Compound & Case & Functional & Remark & Result \\
\hline
anatase (titanium dioxide) & Ti vacancy, most stable geometry for each charge state & DD-r2SCAN & not checked against measurements & lowest eigenvalue of the elastic dipole tensor in charge state -4, with the Fermi level at the VBM (positive for lattice expansion) -3.3 eV; intermediate principal value of the elastic dipole tensor (positive = expansive) for charge state -4, Fermi level at the VBM 17.1 eV; largest principal value of the elastic dipole tensor in charge state -4 with the Fermi level at the VBM (positive for lattice expansion) 17.1 eV \\
oxygen vacancy (V_O) in amorphous InGaZnO$_4$ quenched at 270 K/ps & 168-atom cell, configuration 3, Fermi energy at the conduction band edge, ½O$_2$ reference & HSE06 (relaxed in HSE06) & a learned potential made the glass; not checked against measurements & defect formation energy at the lowest-energy site, q = +2 2.40 eV; defect formation energy at the lowest-energy site, q = 0 2.01 eV \\
amorphous In-Ga-Zn oxide (In:Ga:Zn = 3:2:1) & O vacancy holding one H (charge 0; as H on metal; the missing O was bonded to 2 In and 1 Ga; nearest metals Ga at 1.9 Å, In at 2.0 Å, In at 2.3 Å, Ga at 3.3 Å and Zn at 3.4 Å) & r2SCAN & not checked against measurements; a learned potential made the glass; it may ionize in a larger cell; this form is never the stable one in HSE06 & rms EPR linewidth ΔB$_{rms}$ (whole pattern, In, Ga and H hyperfine structure) 123.1 mT; standard deviation of the full EPR spectrum due to In, Ga and H hyperfine splittings excluding the largest-contributing nucleus 26.5 mT; normalized participation ratio of the spin density (~170-atom cell) 0.031 \\
HfO$_2$:Lu (Pca2₁, 18.8% cation-site substitution, 4.69% of O sites vacant for charge balance) & 0 GPa, Hf$_{26}$Lu$_6$O$_{61}$ quasirandom supercell, single configuration & HSE06 & not checked against measurements; the polar phase is strongly distorted; a more distorted form of the stress-free polar phase is lower & calculated electronic band gap (counting any defect levels) 5.65 eV \\
polar orthorhombic (Pca21) ZrO2 with Ba on 3.12% of the cation sites and compensating vacancies on 1.56% of the O sites & clamped to the polar phase's (111) plane at +3% biaxial strain, in its own lowest orientation, one quasi-random Zr31BaO63 cell & r2SCAN+rVV10 & - & Ba effective coordination number 7.0; mean bond distance of Ba to its bonded neighbours 2.618 Å; Zr effective coordination number 6.3; mean bond distance of Zr to its bonded neighbours 2.148 Å; O effective coordination number 3.2; mean bond distance of O to its bonded neighbours 2.150 Å \\
Cu_5/α-Al$_2$O$_3$(0001) (fluorinated surface, 15.3 bridging F nm⁻²) & most stable structure located, not reacted with the substrate & rev-vdW-DF2 & the same calculation in r2SCAN+rVV10 missed its lab check & average adatom–adatom binding energy per atom of the cluster, isolated-adatom reference (positive = attractive) 1.65 eV; dissociation energy for loss of one atom as an isolated adatom 2.12 eV; formation energy per atom with respect to bulk metal 1.84 eV; E$_b$ = (E$_{slab}$ + n E$_{atom}$ − E$_{cluster}$/slab)/n 1.76 eV; fragmentation energy into adsorbed clusters of 3 and 2 atoms 2.43 eV \\
interstitial H atom near the interface of Al$_2$O$_3$ with Al$_{0.25}$Ga$_{0.75}$N(0001) & 1.4 Å into the amorphous Al2O3 from interface 1, the Ga face, (0001), of Al0.25Ga0.75N against Al2O3, bonded to 1 H at charge +1, bonded to 1 Al + 1 Ga at charge -1 & HSE06 & one site in one model; a metastable level; the defect moves or rebonds away from this site; this method missed its lab check & vertical charge transition level above the Al$_{0.25}$Ga$_{0.75}$N VBM (charge 0 → +1) 1.84 eV; Franck-Condon shift in the final state of the 0 → +1 charge transition 1.38 eV; ΔQ (+1/0) 4.1 amu^½ Å \\
gaseous [ZnCl(NEtMe)]2 & - & PBE0-D3(BJ) & - & Zn-Cl internuclear separation (center-ligand) 2.125 Å; Zn-N internuclear separation (center-ligand) 2.008 Å; q$_{IAO}$ of the central Zn 1.35 e; q$_{Bader}$(Zn), central atom 1.12 e; interatomic distance between the two central atoms 2.766 Å \\
Ru(0001) with a quarter monolayer of atomic oxygen adsorbed at hcp hollows in a (2×2) arrangement & Cl atom (bonded to 3 Ru of the surface) of reacted MoOCl4 (split into Cl3MoO (on O and Ru) and Cl (on Ru)), coverage = 0.99/nm2 & PBEsol ΔSCF on r2SCAN+rVV10 geometries & not checked against measurements; other products may be lower & ΔBE(Cl 2p3/2) vs. Cl bonded to Mo in MoOCl$_4$(g) (adsorbate-free surface work function Φ added) -1.93 eV \\
an isolated pair of neutral Na and Re atoms & lowest electronic state found, positive if the Re end is positive & scalar-relativistic r2SCAN & - & electric dipole moment at an internuclear distance of 1.2 Å -2.85 D; electric dipole moment at an internuclear distance of 1.3 Å -2.99 D; electric dipole moment at an internuclear distance of 1.4 Å -2.92 D; electric dipole moment at an internuclear distance of 1.5 Å -2.97 D; electric dipole moment at an internuclear distance of 1.6 Å -3.15 D; electric dipole moment at an internuclear distance of 1.8 Å -3.76 D \\
a-SiO$_2$ (4.1 OH/nm²) & bis(ethylcyclopentadienyl)ruthenium adsorbed on a full inhibitor layer of 2,2,6,6-tetramethyl-3,5-heptanedione (enol) (bound by Hthd + OH* → C11H19O2* + H2O; 1.4 per nm²), surface cell area 1.45 nm², p = 10 Pa & transition-state theory on HSE06-D3(BJ)//r2SCAN+rVV10 & not checked against measurements; one patch of a glass that a learned potential made; the reference layer relaxed to a lower form; the slab has a lower form; with estimated vibrations & log₁₀ of the equilibrium fractional surface coverage of the undissociated molecule at 250 °C, reactions excluded -6.5 \\
gaseous WF5(OiPr) & name: pentafluoro(isopropoxo)tungsten & binary-encounter-Bethe (BEB) theory on Hartree-Fock orbitals with an ωB97M-V threshold & not checked against measurements; Hartree-Fock's electronic state may differ from DFT's & total ionization cross section at an incident electron energy of 12 eV 0.00441 Å²; total ionization cross section at an incident electron energy of 15 eV 0.438 Å²; total ionization cross section at an incident electron energy of 20 eV 2.28 Å²; total ionization cross section at an incident electron energy of 30 eV 7.39 Å²; total ionization cross section at an incident electron energy of 50 eV 12.9 Å²; total ionization cross section at an incident electron energy of 70 eV 15.1 Å² \\